Simulation summary

Ba2PI in R-3m, #166, neutral phosphorus-on-iodine antisite (P_{I}), cell size N_atoms = 28 by DFT (LDA) → net spin moment of the cell 2 μB, largest spin moment on one atom 1.052 μB
LaInAl in P-6m2 by DFT-HSE06 (remark: doubtful: it includes the strain energy of another functional's geometry) → formation energy -0.60 eV/atom
RbPb2Br5 in I4/mcm, neutral F interstitial, 32-atom cell, from the pure elements by DFT-PBEsol → formation energy -0.76 eV
alpha-trizinc diphosphide by SCAN+rVV10 (remark: doubtful: it includes the strain energy of another functional's geometry) → formation energy -0.20 eV/atom; vs experiment: formation enthalpy -0.33 eV/atom (298 K)
ordered In0.75Al0.25P0.25Sb0.75 in Pmm2, #25, neutral interstitial phosphorus (P_{i}), 32 atoms per supercell, pure elements as reference by DFT (LDA) (remark: doubtful: it includes the strain energy of another functional's geometry) → formation energy 1.45 eV
Ta2Mo2Se7Te in Pm, neutral Mo-on-Ta antisite (next to 4 Se and 2 Te), 24-atom cell by rVV10 → density of states within about 0.4 eV of the Fermi level 0.558 states/eV per atom
W3Mo2Ni in Amm2, #38, (010) surface plane, slab thickness = 8.1 Å by DFT-HSE06 → work function 4.07 eV
orthorhombic copper metagermanate, nanosheet, number of layers: 1 by rVV10 (remark: not the ground state; doubtful: the run may have ended in a false, metastable or unconverged electronic or spin state) → work function 6.46 eV
Y6In3O2 in I4/mmm, #139, (101) surface plane, slab thickness = 13.7 Å by MS1 → work function 2.60 eV
AlSCl, neutral chlorine-on-sulfur antisite (Cl_{S}) in a sheet, 36 atoms per supercell, pure elements as reference by DFT (LDA) (remark: doubtful: it includes the strain energy of another functional's geometry) → formation energy 1.97 eV
Mg7In in P-6m2, #187, tin at the magnesium position (Sn_{Mg}) (site 2 of 3), 2.38% Sn doping by mBEEF → density of states within about 0.4 eV of the Fermi level 0.401 states/eV per atom
Ca5AuZn4 in P4/mmm, #123, neutral zinc vacancy (V_{Zn}) (site 1 of 2), cell size N_atoms = 40 by HSE12s → density of states within about 0.4 eV of the Fermi level 0.589 states/eV per atom
Mg3Pb4Se7 in C2/m, #12, neutral magnesium vacancy (V_{Mg}) (site 1 of 2), cell size N_atoms = 42 by DFT-HSE06 → computed widest gap near the Fermi level 1.205 eV, computed gap between filled and empty levels 0.000 eV
K2PtSb2 in Cmcm, (100) surface, 13.8 Å film by r2SCAN+D3(BJ)-ATM → ionization energy 2.87 eV
ScIn2AlO6 in C2/m, Mn substituting for Sc, 1 in 4 by B1WC → computed widest gap near the Fermi level 2.331 eV, computed gap between filled and empty levels 2.331 eV, net spin moment of the cell 4 μB, largest spin moment on one atom 3.703 μB
PtPd4AgAu3 in Imm2, #44 by DFT-r2SCAN → mean distance from Au to its 12 nearest neighbours 2.843 Å